Calculated properties

According to hybrid DFT (HSE06), the orthorhombic Nb<sub>2</sub>Bi<sub>2</sub>SrO<sub>9</sub> (100) surface (terminated by half a layer of O over Bi, from the bulk band edges) has an EA of 4.84 eV.
At the r²SCAN+rVV10 level, the BeCd<sub>3</sub>Te<sub>4</sub> (110) surface in P-43m, No. 215 (terminated by Te over 2 Cd, from the bulk band edges) shows an EA of 3.76 eV.
According to r²SCAN+rVV10, the In<sub>2</sub>CaBa<sub>2</sub>P<sub>4</sub> (001) surface in C2/m, No. 12 (terminated by Ba over P, from the bulk band edges) (remark: The ionisation energy lies outside the usual range, so it may be wrong) has an EA of 0.97 eV.
According to DFT (r2SCAN), the SnPtO<sub>4</sub> (211) surface in I4<sub>1</sub>md, No. 109 (terminated by O over Pt, O, O and Sn, from the bulk band edges) has an EA of 5.55 eV.
At the DFT (r2SCAN) level, the SrHfAs<sub>2</sub>O<sub>8</sub> (11-2) surface in C2/m, No. 12 (terminated by O over O and O, from the bulk band edges) shows an EA of 3.30 eV.
According to DFT (r2SCAN), the filled skutterudite Ru<sub>4</sub>CeP<sub>12</sub> (211) surface (terminated by half a layer of P over P, P, P and Ru<sub>2</sub>P<sub>2</sub>, from the bulk band edges) has an EA of 4.79 eV.
According to hybrid DFT (HSE06), the GaNiAg<sub>2</sub>F<sub>7</sub> weberite (011) surface (terminated by Ag (out of AgNi<sub>2</sub>Ga) over 3 F, from the bulk band edges) has an EA of 3.91 eV.
According to DFT (r2SCAN), the tetragonal Cu<sub>3</sub>YBa<sub>2</sub>O<sub>6</sub> (101) surface (terminated by CuO over Ba, from the bulk band edges) has an EA of 3.51 eV.